BeNi2Si (space group P4/mmm) by HSE12s -> lowest optical phonon at the zone centre (negative if imaginary) 145.8 cm⁻¹
orthorhombic Ir3Co4 (space group Immm) by SevenNet-0 (machine-learned potential) -> lowest optical phonon at the zone centre (negative if imaginary) 49.43 cm⁻¹
B1 RbF, [110] axis strained uniaxially by -1% by DFT (PBEsol) -> lowest optical phonon at the zone centre (negative if imaginary) 145.5 cm⁻¹, mean electronic relative permittivity 2.146, long-wavelength refractive index (mean over directions) 1.465; vs experiment: unstrained RbF (Fm-3m): electronic permittivity = 1.96, refractive index = 1.346 (at 10000 nm)
tetragonal PbS2 (space group P4/nmm) by PET-OMat-S (machine-learned potential) -> lowest optical phonon at the zone centre (negative if imaginary) 22.14 cm⁻¹
NbRu6Si5 (space group Cmmm) by PET-OMat-S (machine-learned potential) -> lowest optical phonon at the zone centre (negative if imaginary) 72.16 cm⁻¹
tetragonal AgAl2AsSe2 (space group I-4m2) by DFT (PBEsol) -> lowest optical phonon at the zone centre (negative if imaginary) 38.55 cm⁻¹
tetragonal Sc5Pt4Li (space group P4/mmm) by MACE-MPA-0 (machine-learned potential) -> lowest optical phonon at the zone centre (negative if imaginary) 38.48 cm⁻¹
SnSe, two-dimensional crystal, +1.5% equibiaxial in-plane strain by SevenNet-0 (machine-learned potential) -> lowest optical phonon at the zone centre (negative if imaginary) 40.76 cm⁻¹
AuAgS4 (space group P2/c) by PET-OMat-S (machine-learned potential) -> lowest optical phonon at the zone centre (negative if imaginary) 42.51 cm⁻¹
triclinic ordered NaAl0.5Ga0.5S0.5Se1.5 (space group P1) by MACE-MPA-0 (machine-learned potential) -> lowest optical phonon at the zone centre (negative if imaginary) 62.75 cm⁻¹
trigonal TiW3S7Te (space group P3m1) by rVV10 -> lowest optical phonon at the zone centre (negative if imaginary) 14.22 cm⁻¹
trigonal TiPt2SSe5 (space group P3m1) by GFN1-xTB (tight binding) (remark: doubtful: it relaxed to a cell whose proportions differ from the given one's by over 8%) -> lowest optical phonon at the zone centre (negative if imaginary) -45.98 cm⁻¹
monoclinic Cd2Bi2O7 (space group C2/m) by SevenNet-0 (machine-learned potential) -> lowest optical phonon at the zone centre (negative if imaginary) -41.49 cm⁻¹
orthorhombic ordered SnAs0.5P0.5 (space group Amm2) by PET-MAD-S 1.6 (machine-learned potential) -> lowest optical phonon at the zone centre (negative if imaginary) 41.64 cm⁻¹
tetragonal GaVO4 (space group I4_1/a) by DFT (PBEsol) -> lowest optical phonon at the zone centre (negative if imaginary) 58.45 cm⁻¹, mean electronic relative permittivity 4.360, long-wavelength refractive index (mean over directions) 2.088, birefringence (extraordinary less ordinary index) -0.362
tetragonal SrMgCdSi2 (space group P4_2/mmc) by DFT (PBEsol) -> lowest optical phonon at the zone centre (negative if imaginary) 62.33 cm⁻¹
triclinic IFCl2 (space group P-1) by vdW-DF-C09 -> lowest optical phonon at the zone centre (negative if imaginary) 42.48 cm⁻¹
FeCo2B4 (space group Immm) by DFT (PBEsol) -> lowest optical phonon at the zone centre (negative if imaginary) 120.1 cm⁻¹
LaCu3Sb2 (space group P-3m1) by PET-OMat-S (machine-learned potential) -> lowest optical phonon at the zone centre (negative if imaginary) 46.79 cm⁻¹
monoclinic ordered Mo0.5W0.5Al3 (space group C2/m) by MACE-MPA-0 (machine-learned potential) (remark: doubtful: it relaxed to a cell whose proportions differ from the given one's by over 8%) -> lowest optical phonon at the zone centre (negative if imaginary) 101.9 cm⁻¹
tetragonal K2ZrI4Br2 (space group I4/m) by DFT-LDA -> lowest optical phonon at the zone centre (negative if imaginary) -35.20 cm⁻¹
trigonal Mo2B (space group P-31m) by DFT (PBEsol) -> lowest optical phonon at the zone centre (negative if imaginary) 148.3 cm⁻¹
tetragonal Ni5Al4Ge (space group P4/mmm) by hybrid DFT (HSE06) -> lowest optical phonon at the zone centre (negative if imaginary) 49.37 cm⁻¹
tetragonal CoNi12Cu3 (space group P4/mmm) by EAM (force field) -> lowest optical phonon at the zone centre (negative if imaginary) 82.79 cm⁻¹
FeCu7 (space group Fm-3m) by HISS (remark: not the ground state) -> lowest optical phonon at the zone centre (negative if imaginary) 96.54 cm⁻¹
hexagonal CaMgGe (space group P-62m) by PET-OMat-S (machine-learned potential) -> lowest optical phonon at the zone centre (negative if imaginary) 109.6 cm⁻¹
Ca6Fe2O (space group Fm-3m) by DFT (PBEsol) -> lowest optical phonon at the zone centre (negative if imaginary) -200.9 cm⁻¹
tetragonal Nb3CuFe2 (space group P4/mmm) by SevenNet-l3i5 (machine-learned potential) (remark: doubtful: it relaxed to a cell whose proportions differ from the given one's by over 8%) -> lowest optical phonon at the zone centre (negative if imaginary) -34.28 cm⁻¹
monoclinic Ag7Cu3 (space group C2/m) by DFT (PBEsol) -> lowest optical phonon at the zone centre (negative if imaginary) 50.24 cm⁻¹
PtHgF6 (space group R-3) by DFT (PBEsol) -> lowest optical phonon at the zone centre (negative if imaginary) 99.45 cm⁻¹, mean electronic relative permittivity 3.827, long-wavelength refractive index (mean over directions) 1.956
monoclinic Co4Cu3Al (space group Cm) by MACE-MPA-0 (machine-learned potential) -> lowest optical phonon at the zone centre (negative if imaginary) 98.80 cm⁻¹
HgCN2 (space group R-3m) by PET-OMAD-S (machine-learned potential) -> lowest optical phonon at the zone centre (negative if imaginary) 81.46 cm⁻¹